Q: What does DFT (r2SCAN) give for PtCuAs in C2/m?
A: The energy of formation is -0.08 eV per atom.

Task: estimate the r2SCAN+rVV10 result for tetragonal ordered BeSe₀.₈S₀.₂ in I4̄.
Answer: energy of formation -1.00 eV per atom

Q: What does DFT (r2SCAN) give for Sn3As2Se in Immm?
A: The energy of formation is -0.14 eV per atom.

Q: What does rev-vdW-DF2 give for orthorhombic GeS in Cmcm?
A: The energy of formation is -0.29 eV per atom.
In the lab, GeS (orthorhombic, Pnma) shows a formation enthalpy of -69 kJ/mol.

Q: What does hybrid DFT (HSE06) give for SrB2C8 in Pnna?
A: The energy of formation is -0.14 eV per atom.

Q: What does DFT (r2SCAN) give for tetragonal Li₂La₂Pr₄Ga in I4/mmm?
A: The energy of formation is -0.12 eV per atom.

Q: What does DFT (r2SCAN) give for AgZn2GaSe4 in P-42m?
A: The energy of formation is -0.66 eV per atom.

Q: What does DFT (r2SCAN) give for tetragonal HgGaAlSiAs₄ in I4̄?
A: The energy of formation is -0.26 eV per atom.

Task: estimate the r2SCAN+rVV10 result for Th3P4-type La₃S₄.
Answer: energy of formation -2.51 eV per atom
Experiment gives it a formation enthalpy of -401 kcal/mol (298 K).

Q: What does DFT (r2SCAN) give for hexagonal Pt₂Ag₂Be in P6₃/mmc?
A: The energy of formation is -0.32 eV per atom.

Task: estimate the DFT (r2SCAN) result for Sc3VN4 in P63/mmc.
Answer: energy of formation -1.91 eV per atom

Task: estimate the DFT (r2SCAN) result for orthorhombic ordered OsGa₂.₅Al₀.₅ in Cmm2.
Answer: energy of formation -0.33 eV per atom